First-principles data

1. Cd4SiSe6 (Cc), substitutional In on the Si site, site fraction 1/4: HSE06 (remark: doubtful) net spin moment of the cell 0.984 μB
2. ordered Sn0.5Ge0.5O2 (Cmmm), substitutional Fe on the Ge site, site fraction 1/8: r²SCAN+rVV10 net spin moment of the cell 4 μB, largest spin moment on one atom 3.261 μB
3. NiAs-type titanium(II) selenide, substitutional Hf on the Ti site, site fraction 1/18: r2SCAN substitution energy 0.19 eV
4. Cu2Al3 (P-3m1), substitutional Hf on the Cu site, site fraction 1/12: r²SCAN+SOC density of states within about 0.4 eV of the Fermi level 0.270 states/eV per atom
5. Nb3V2CN4 (P3m1), Ta substituting for Nb (site 1 of 3), 1 in 12: r2SCAN density of states within about 0.4 eV of the Fermi level 0.380 states/eV per atom
6. Ba6Mg7 (R-3m), In substituting for Mg (3-fold site), 1 in 14: GAM (remark: doubtful: it includes the strain energy of another functional's geometry) substitution energy -0.47 eV
7. VTaO4 (I-4m2): TM density of states within about 0.4 eV of the Fermi level 0.381 states/eV per atom, spin polarisation near the Fermi level 92.46 %, largest spin moment on one atom 1.820 μB
8. RhNi4 (I4/m), (101) slab, 9.0 Å thin film: r2SCAN surface energy 2.53 J/m2